{"formula": "Nb7MoN12", "sg": "Pm", "xc": "r2SCAN", "formation energy [eV/atom]": -1.1}
{"formula": "Mg3Ti2O7", "sg": "P-1", "xc": "r2SCAN", "formation energy [eV/atom]": -3.1}
{"formula": "germanium arsenide", "sg": "P-3m1", "xc": "r2SCAN", "formation energy [eV/atom]": 0.1}
{"formula": "HgOs4Sb12", "sg": "Im-3", "xc": "r2SCAN", "formation energy [eV/atom]": 0.0}
{"formula": "orthorhombic bismuth chromite", "xc": "HSE06", "formation energy [eV/atom]": -1.7}
{"formula": "Co2Ca2O5", "sg": "Pnma", "xc": "r²SCAN+U", "formation energy [eV/atom]": -2.1}
{"formula": "Co3As", "sg": "Cmcm", "xc": "r2SCAN", "formation energy [eV/atom]": 0.1}
{"formula": "CuHf8C4S8", "sg": "P3m1", "xc": "r2SCAN", "formation energy [eV/atom]": -1.4}
{"formula": "Al8Nb3Ti", "sg": "I4/mmm", "xc": "r2SCAN", "formation energy [eV/atom]": -0.4}
{"formula": "W2BiSe2S2BrCl2", "sg": "P1", "xc": "r2SCAN", "formation energy [eV/atom]": -0.8}
{"formula": "HfTi3O8", "sg": "C222", "xc": "r²SCAN+rVV10", "formation energy [eV/atom]": -3.5}
{"formula": "Ca2Si5N8", "sg": "P2_1", "xc": "HSE06", "formation energy [eV/atom]": -1.3}
{"formula": "Al5Pd2Co9Te2", "sg": "I4/mmm", "xc": "r2SCAN", "formation energy [eV/atom]": -0.3}
{"formula": "W11Ti9N20", "sg": "Pm", "xc": "r2SCAN", "formation energy [eV/atom]": -1.1}
{"formula": "InBiLa2O7", "sg": "Imma", "xc": "r2SCAN", "formation energy [eV/atom]": -2.5}
{"formula": "Sn3PtCa24O32", "sg": "Pm-3m", "xc": "r²SCANh", "formation energy [eV/atom]": -2.9}